Simulation summary

Formula; Space group; System; Functional; Remark; Result
cubic GaAl3P4; P-43m; gadolinium incorporated on the aluminum sublattice, atomically ordered alloy, growth limit most favourable to defect formation, gadolinium and aluminum chemical potentials of -2.64 and -0.44 eV, respectively, measured from the elements; r²SCAN with HSE06 band edges; "the defect may not keep this charge in a larger cell; the guest's 4f shell is frozen; not checked against measurements"; "formation energy with Fermi level at valence band top (charge +1) 2.79 eV; formation energy with Fermi level at valence band top (charge -1) 5.17 eV"
β-silicon nitride; P6_3/m; rhodium incorporated on the silicon sublattice, charge 0, spin 1/2, about Cs symmetry, nucleus: N with 2 Si at 1.71 to 1.72 Å and 1 Rh at 1.84 Å, 1.84 Å from the atom with the most spin; HSE06; -; net p spin on the atom (in its PAW sphere) 0.050 electrons
bare Co(0001); -; "Al atom (in C2H6Al; bonded to 2 C, and to 3 Co of the surface) of the adsorbed product of the step AlHMe2 → AlMe2* + H*, coverage 1.19 per nm²"; RPBE ΔSCF on r²SCAN+rVV10 geometries; "its lab check passed, but had no case like this; its calibration, in a metal, may not carry over; the product may have lower forms"; core-level Al 2p3/2 binding energy (from the Fermi level, calibrated to one measured line) 72.34 eV
layer of F adatoms on Sc-terminated ScSi(010); -; axes c < a < b, 5.2 F atoms/nm²; r²SCAN+rVV10 on rescaled rev-vdW-DF2 geometries; the same calculation in rev-vdW-DF2 missed its lab check on pure metals; mean adsorption energy per F atom (F taken from gaseous HF minus ½ H2, negative if exothermic) -2.26 eV
amorphous indium gallium oxide with an atomic In:Ga ratio of 1:5; -; "H atom (neighbours Ga at 1.61 Å (which has 4 O); nearest O at 2.71 and 2.81 Å) at an O vacancy holding one H (charge 0; as H on metal; the missing O was bonded to 1 In and 2 Ga; nearest metals Ga at 1.9 Å, In at 2.2 Å, Ga at 2.3 Å, Ga at 3.1 Å and Ga at 3.5 Å)"; LAK on r²SCAN geometries; "a learned potential made the glass; this form is never the stable one in HSE06"; net s spin on the atom (in its PAW sphere) 0.001 electrons
SiHCl3/AlN(10-10), clean surface; -; coverage 1.08 per nm², reacted: split into SiHCl2 (on Al and N) and Cl (on Al), 1 Si-Cl bond opened; ωB97M-V//r²SCAN+rVV10; "not checked against measurements; other products may be lower"; reactive adsorption energy from the gas (negative if exothermic) -3.91 eV
adsorbate-free Cu(111); -; "Co atom (in C11H10Co2O5; bonded to 5 C, and to Cu of the surface) of the adsorbed product of the step CCTBA → CO* + C11H10Co2O5* (CCTBA dissociates at its Co-C bond), adsorbed at an areal density of 1.14/nm²"; PBEsol ΔSCF on r²SCAN+rVV10 geometries; "its lab check passed, but had no case like this; its calibration, in a metal, may not carry over; the product may have lower forms; less sure for a transition metal in a compound"; core-level Co 2p3/2 binding energy (from the Fermi level, calibrated to one measured line) 779.59 eV
monoclinic zirconium oxide; P2_1/c; molybdenum incorporated on the zirconium sublattice, charge +1, spin 1/2, about C1 symmetry, nucleus: Zr with 7 O at 2.05 to 2.27 Å, 3.43 Å from the atom with the most spin; r²SCAN on HSE06 geometries; -; net spin on the atom (in its Voronoi cell) 0.007 electrons
single adatom of Ti at a step of type A (square microfacet) on Rh(111); -; -; transition-state theory on RPBE with PBEsol's prefactor; "the same calculation in r2SCAN+rVV10 missed its lab check on barriers; the prefactor is assumed, and may be tenfold off"; "rate per path of descending the step by exchange (25 °C) 1.7e+07 s⁻¹; rate per path of descending the step by exchange (100 °C) 1.9e+08 s⁻¹; rate per path of descending the step by exchange (250 °C) 3.1e+09 s⁻¹; rate per path of descending the step by exchange (400 °C) 1.4e+10 s⁻¹"
amorphous gallium zinc oxide with an atomic Ga:Zn ratio of 5:1; -; "O atom (bonded to 3 Ga; 2.62 Å from the defect) (the higher in shift of 2 such) at interstitial H (charge -1; as H on metal; nearest metals Ga at 1.6 Å, Ga at 2.6 Å, Ga at 2.7 Å, Ga at 2.8 Å and Zn at 2.9 Å)"; r²SCAN; "not checked against measurements; a learned potential made the glass; usually not the lowest form at this charge; without the cell's charged background, about 0.2 eV higher per unit of positive charge; with the core hole its sign may differ"; "initial-state O 1s binding-energy shift (relative to its element's mean in the defect-free film) 0.54 eV; initial-state O 1s binding-energy shift (relative to the same atom without the defect) 0.61 eV"
near-interfacial O_i defect in the SiO2-on-4H-SiC(1-100) structure; -; d = 0.0 Å into 4H-SiC (interface 2), q = +1: 1 C + 1 Si bonded, q = -2: 2 Si bonded; HSE06; "one site in one model; a metastable level; its rebonding leaves an atom further out short of a bond; the defect moves or rebonds away from this site; its depth differs with its charge; this method missed its lab check"; "transition level above valence band of 4H-SiC (-1/-2) 2.22 eV; transition level below conduction band of 4H-SiC (-1/-2) 0.91 eV; transition level above valence band of amorphous SiO2 (-1/-2) 4.72 eV; transition level below conduction band of amorphous SiO2 (-1/-2) 2.75 eV"
tetragonal stannic oxide; P4_2/mnm; rutile-type, pulled along [100] with all other stress components at zero; r²SCAN; -; "volume change (at 15% tensile strain) 3.6 %; volume change (at 17.5% tensile strain) 4.3 %; volume change (at 20% tensile strain) 5.2 %; volume change (at 22.5% tensile strain) 6.3 %"
β-Ga2O3; C2/m; C on O's site next to a vacancy of O, on the O site with 4 Ga neighbours at a mean 2.01 Å and the O site with 3 Ga neighbours at a mean 1.87 Å, net spin 1 μB at charge -1 and 0 μB at charge -2, in a metastable form at charge -1; HSE06; "one charge is never the lowest (negative U); the carrier changes its orbital on the way; such barriers missed their lab check, and real ones can be far lower"; "classical capture barrier from the configuration-coordinate curves (electron capture at charge -1) 0.00 eV; Marcus capture barrier (electron capture at charge -1) 0.00 eV"
hexagonal HfOsP; P-62m; -; HSE06; "not checked against measurements; the lattice has imaginary phonons at 295 K in one or more functionals"; "product ρλ of resistivity and mean free path (constant mean free path, along a) 28.4 ×10⁻¹⁶ Ω m²; product ρλ of resistivity and mean free path (constant mean free path, along c) 10.0 ×10⁻¹⁶ Ω m²; product ρλ of resistivity and mean free path (constant mean free path, averaged over directions) 17.6 ×10⁻¹⁶ Ω m²"
the gas-phase oxygen transfer RhH(CO)3 + N2O → RhH(O)(CO)3 + N2; -; -; ωB97M-V//ωB97X-D3(BJ); -; "Eckart tunneling factor at the highest transition state (100 °C) 1.3; Eckart tunneling factor at the highest transition state (200 °C) 1.2; Eckart tunneling factor at the highest transition state (300 °C) 1.1; Eckart tunneling factor at the highest transition state (400 °C) 1.1"
Al–CH3 bond cleavage in Al(acac)(CH3)2* giving Al(acac)(CH3)* + CH3* on Pt(111); -; acac: acetylacetonate; harmonic transition-state theory on rev-vdW-DF2; "this method missed its lab check on barriers; a bond is so stretched that an adsorbate may be little more than its pieces"; "log10 of the forward rate constant in s⁻¹ (200 °C) 10.7; log10 of the forward rate constant in s⁻¹ (300 °C) 11.2; log10 of the forward rate constant in s⁻¹ (400 °C) 11.6"